When HI adsorbed on Mo(111) is calculated with detailed balance with unit sticking on optB88-vdW//rev-vdW-DF2 (remark: the same calculation in rev-vdW-DF2 missed its lab check on binding energies), the log10 of the desorption rate constant in s⁻¹ at 200 °C is 7.2, the log10 of the desorption rate constant in s⁻¹ at 300 °C is 8.5 and the log10 of the desorption rate constant in s⁻¹ at 400 °C is 9.4.
We ran detailed balance with unit sticking on RPBE//rev-vdW-DF2 on NH<sub>3</sub> on Ru(10-15) (remark: the same calculation in rev-vdW-DF2 missed its lab check on binding energies) and found that its log10 of the desorption rate constant in s⁻¹ at 200 °C is 7.1, its log10 of the desorption rate constant in s⁻¹ at 300 °C is 8.4 and its log10 of the desorption rate constant in s⁻¹ at 400 °C is 9.3.